harmonic transition-state theory on optB88-vdW//rev-vdW-DF2 run on CH3N* → CH2N* + H* on Ru(10-15) (remark: the same calculation in rev-vdW-DF2 missed its lab check on barriers) finished: 200 °C forward rate constant, log10(k/s⁻¹) = 6.8, 300 °C forward rate constant, log10(k/s⁻¹) = 7.8, 400 °C forward rate constant, log10(k/s⁻¹) = 8.5, log10 kb (s⁻¹ per site, unit coverages) at 300 °C = 5.4